Computed values

Q: What does HSE06 hybrid DFT give for rhombohedral AlIn2GaO6 in R3?
A: The calculated band gap is 3.8 eV.

Task: estimate the WC result for orthorhombic PtPd5Si3 in Amm2.
Answer: density of states within about 0.4 eV of the Fermi level 0.215 states/eV per atom

Q: What does GGA-PBE give for an isolated sheet of monoclinic ordered Hf0.5Zr0.5Se2 in C2/m (1-layer)?
A: The electron affinity is 5.1 eV.

Q: What does GGA-PBE give for a neutral V_{As} center in trigonal In2GaAs2Sb in P-3m1 (-0.8% biaxial strain in the (0001) plane of the ordered structure, 24-atom supercell, referenced to the pure elements)?
A: The defect formation energy is 0.2 eV.

Q: What does r2SCAN meta-GGA give for orthorhombic Si6C5Ge in Pmm2?
A: The density of states within about 0.4 eV of the Fermi level is 0.073 states/eV per atom.

Q: What does GGA-PBE give for a trigonal LaYO3(11-20) slab in P3m1 (3.8 Å thick)?
A: The calculated band gap is 2.9 eV.

Q: What does PET-OMAD-S (machine-learned potential) give for trigonal Pt4AlTlP3I3 in P3m1?
A: The elastic constant C44 is 24.63 GPa and the highest zone-centre vibration of the computed cell is 354.9 cm⁻¹.

Q: What does GGA-PBE give for orthorhombic NbWGeSi3 in Amm2?
A: The density of states within about 0.4 eV of the Fermi level is 0.273 states/eV per atom.

Task: estimate the DFT-LDA result for a trigonal ordered ZnS0.5Se0.5(11-20) slab in P3m1 (3.9 Å thick).
Answer: ionization potential 6.5 eV

Q: What does MACE-MPA-0 (machine-learned potential) give for a rhombohedral LaNi2Si(11-20) slab in R-3m (8.0 Å thick)?
A: The surface energy is 1.3 J/m².

Q: What does GGA-PBE give for cubic Mo4GaSe8 in F-43m (remark: doubtful)?
A: The density of states within about 0.4 eV of the Fermi level is 0.378 states/eV per atom and the spin polarisation near the Fermi level is -20.03 %.

Task: estimate the GGA-PBE result for the (110) surface of ScNbGa2 in P4/mmm (6.1 Å film) (remark: doubtful: it includes the strain energy of another functional's geometry).
Answer: surface energy 1.2 J/m²